formula & system & method & remark & conduction band offset ΔE$_c$ (SnSe$_2$ minus polar layer) [eV] & vacuum-aligned CBM of SnSe$_2$ (vacuum reference below the polar layer) [eV] \\
\hline
ML SnSe$_2$/ML In$_2$Te$_3$ vdW heterostructure (In$_2$Te$_3$ in the polar α-In$_2$Se$_3$ phase) & cells: 2×2 on √3×√3, twist: 30°, polar layer: strained to match, dipole away from SnSe$_2$, sixfold side at the interface & optB86b-vdW & not checked against measurements & -0.131 & -4.499 \\